First-principles data

crystal; case; theory; remark; result
aminated (001)-oriented monoclinic HfO2 with surface densities of 3.8 nm⁻² for bridging NH2 and 3.8 nm⁻² for bridging OH; "surface Hf atom (bonded to 5 O and N, and to O of the adsorbate; 1.2 Å below the adsorbate-free surface's top heavy atom) beside reacted acetic acid (split into C2H3O2 (on Hf) and H (on N)), areal coverage of 0.95 per square nanometer"; HSE06 ΔSCF on r2SCAN+rVV10 geometries; "its lab check passed, but had no case like this; the surface is metastable, as it has a lower form; other products may be lower; less sure for a transition metal in a compound"; XPS chemical shift of Hf 4f7/2 from the substrate component 0.02 eV
AlN(0001) with 0.75 ML OH and 0.25 ML H2O together capping every top Al atom; "Hf atom (in Cl3Hf; bonded to 3 Cl, and to 3 O of the surface) of reacted HfCl4 (split into Cl3Hf (on O) and Cl (with no bond to the surface)), areal coverage of 1.00 per square nanometer"; HSE06 ΔSCF on r2SCAN+rVV10 geometries; "not checked against measurements; the slab has an unscreened polarization field; the surface is metastable, as it has a lower form; other products may be lower; less sure for a transition metal in a compound"; Hf 4f7/2 XPS peak shift in binding energy, referenced to Hf with 4 bonded Cl neighbours in HfCl4 vapour -2.30 eV
hydroxylated α-cristobalite SiO2(101) (single silanols, 4.9 OH/nm²); "Hf atom (in Cl2HHfO; bonded to O and 2 Cl, and to 2 O of the surface) of the adsorbed product of the step O-HfCl3* + H2O → O-HfCl2(OH)* + HCl (earlier: HfCl4 binds at O-H and loses Cl as HCl), areal coverage of 0.61 per square nanometer"; PBEsol ΔSCF on r2SCAN+rVV10 geometries; "not checked against measurements; the product may have lower forms; less sure for a transition metal in a compound"; Hf 4f7/2 XPS peak shift in binding energy, referenced to Hf with 4 bonded Cl neighbours in HfCl4 vapour -0.97 eV
Mo(110)-(2×1) with 0.5 ML of O in threefold hollow sites; Hf atom (bonded to 4 N, and to 2 O of the surface) of intact adsorbed Hf(NMe2)4, areal coverage of 0.89 per square nanometer; r2SCAN ΔSCF on r2SCAN+rVV10 geometries; "not checked against measurements; partly dissociated, with a bond stretched by over 18%; at best metastable, as a reacted form is lower; less sure for a transition metal in a compound"; "core-level Hf 4f7/2 binding-energy shift (relative to Hf bonded to 4 N in gaseous Hf(NMe2)4, after adding the adsorbate-free surface's work function) 0.82 eV; initial-state part of the Hf 4f7/2 shift (relative to Hf bonded to 4 N in gaseous Hf(NMe2)4, after adding the adsorbate-free surface's work function) 2.55 eV; final-state (screening) part of the Hf 4f7/2 shift (relative to Hf bonded to 4 N in gaseous Hf(NMe2)4, after adding the adsorbate-free surface's work function) -1.73 eV"
β-Si3N4 (0001) with surface densities of 6.0 nm⁻² for NH2 and 6.0 nm⁻² for NH; Hf atom (bonded to 4 Br, and to N of the surface) of intact adsorbed HfBr4, areal coverage of 0.67 per square nanometer; PBEsol ΔSCF on r2SCAN+rVV10 geometries; "not checked against measurements; less sure, as electrons probably drifted into a level that the hole pulls down; less sure for a transition metal in a compound"; Hf 4f7/2 XPS peak shift in binding energy, referenced to Hf with 4 bonded Br neighbours in HfBr4 vapour -2.59 eV
amorphous Al2O3 with 7.2 OH per nm²; Hf atom (bonded to 4 O, and to 3 O of the surface) of intact adsorbed Hf(OMe)4, coverage 0.90 per nm²; PBEsol ΔSCF on r2SCAN+rVV10 geometries; "not checked against measurements; one small patch, and a learned potential made the glass; the surface is metastable, as it has a lower form; partly dissociated, with a bond stretched by over 18%; a bond of the surface opens; less sure for a transition metal in a compound"; core-level Hf 4f7/2 binding-energy shift (relative to Hf bonded to 4 O in gaseous Hf(OMe)4) 0.07 eV
H/Si(100)-(2×1) (1 ML, one H per dimer atom); "Hf atom (in C9H24HfN3; bonded to 3 N, and to Si of the surface) of the adsorbed product of the step Si-H* + Hf(NEtMe)4 → Si-Hf(NEtMe)3* + HNEtMe, areal coverage of 0.85 per square nanometer"; HSE06 ΔSCF on r2SCAN+rVV10 geometries; "not checked against measurements; the product may have lower forms; less sure for a transition metal in a compound"; Hf 4f7/2 binding energy shift relative to Hf bonded to 4 N in gas-phase Hf(NEtMe)4 -0.14 eV
pristine GaN(10-10); "Hf atom (in C6H18HfN3; bonded to 3 N, and to 2 N of the surface) of the adsorbed product of the step Hf(NMe2)4 → Hf(NMe2)3* + NMe2*, areal coverage of 1.01 per square nanometer"; PBEsol ΔSCF on r2SCAN+rVV10 geometries; "not checked against measurements; the product may have lower forms; less sure for a transition metal in a compound"; BE(Hf 4f7/2) − BE(Hf 4f7/2, Hf bonded to 4 N in gaseous Hf(NMe2)4) 1.06 eV